First-principles data

With a search for surface states (r2SCAN+rVV10), we obtain for ZnBeTe2 (Pna21) (remark: may differ on a face or cut of like energy) a calculated total extent of surface states into the band gap of 0.09 eV, a calculated intrusion of filled surface bands into the bulk gap of 0.00 eV and a calculated extent of unoccupied surface states into the band gap of 0.09 eV.